compound & space group & case & theory & remark & result \\
\hline
Rh(C2H4)2(acac) adsorbed on Rh(111) precovered with 1.3 acac per nm² & - & 1.57 nm² cell, acac: acetylacetonate & r²SCAN+rVV10//rev-vdW-DF2 & the same calculation in rev-vdW-DF2 missed its lab check on clean surfaces; the slab's lower magnetic state isn't used & adsorption energy E_ads (negative = bound) -2.95 eV \\
reaction Co(tmeda)Cl2* → Co(tmeda)Cl* + Cl* on Co(0001) & - & tmeda: tetramethylethylenediamine & harmonic transition-state theory on r²SCAN+rVV10//rev-vdW-DF2 & the same calculation in rev-vdW-DF2 missed its lab check on barriers; a pose with a barely broken bond is lower; the path may not begin at the reactant's pose; it probably has a faster way to split; no saddle was found on the path; further bonds break past the saddle & lg(k_rev/s⁻¹) at 300 °C, site-normalised, unit coverages 12.9 \\
sapphire (aluminium oxide) & - & N_i, q = -3 & HSE06 (partly with r²SCAN force constants) + T-matrix & not checked against measurements; the defect's scattering is probably a little low; a charged defect's resonance can depend on the cell's size & lowest resonant phonon-scattering frequency, sharp or broad, from the scattering phase shifts 5.3 THz \\
Al(C2H5)Cl2 on Al-terminated Ni2Al3(10-11) & - & - & detailed balance with unit sticking on rev-vdW-DF2 & this method missed its lab check on binding energies & log10 of the desorption rate constant in s⁻¹ at 200 °C -7.4; log10 of the desorption rate constant in s⁻¹ at 300 °C -3.1; log10 of the desorption rate constant in s⁻¹ at 400 °C -0.1 \\
β-gallia & C2/m & Li_Ga-V_O associate, charge +2, spin 1, on the Ga site with 4 O at a mean 1.84 Å and the O site with 3 Ga at a mean 1.91 Å, about Cs symmetry & PBEsol on HSE06 geometries & - & summed spin population Σρ(Ga) -0.03 electrons; summed spin population Σρ(Li) 0.00 electrons; summed spin population Σρ(O) 2.04 electrons \\
the aqueous cleavage of the Si-O bond of Si(OH)2F-OSiH3 (a cluster model of SiO2) by H3PO4 & - & 6 further explicit waters, etchant at 1 mol/L, associative path & ωB97M-V/SMD//B3LYP-D4 & this method missed its lab check & Gibbs free energy barrier at 25 °C (largest rise from the reactants or any preceding minimum) 63.0 kJ/mol; log₁₀(k_TST/s⁻¹) per bond (25 °C, [etchant] = 1 M) 1.8; log10 k_Eyring (second order, per bond, k in L mol⁻¹ s⁻¹, dilute limit, 25 °C) 1.8 \\
amorphous Al2O3 on amorphous In3GaZn2O8 & - & O atom (bonded to 1 H at 0.97 Å and 2 Al at 1.79 to 1.85 Å; bonded to the added H; 3.8 Å into the amorphous Al2O3 from the interface) at an O vacancy with added H (charge +3; 4.7 Å into the amorphous Al2O3 from the interface) in a stack & HSE06 ΔSCF & atoms' shifts narrowly missed their lab check; one small model of the interface; includes a wider rearrangement of the stack; atoms move off their sites; the passivant doesn't stay bonded at the defect & ΔEB(O 1s) referenced to the average line position inside the a-Al2O3 layer without the defect 2.51 eV \\
bare CoSi2(111), ending in a Si-Co-Si trilayer & - & ordered monolayer of the carboxylic acid C9H18O2 (R-COOH → RCOO* + ½ H2, R = octyl) & r²SCAN+rVV10 on rev-vdW-DF2 geometries & not checked against measurements; a small difference, which magnifies errors & reaction energy per additional molecule as coverage goes from 3.28 to 4.10 nm⁻² (negative if favourable) -3.5 eV \\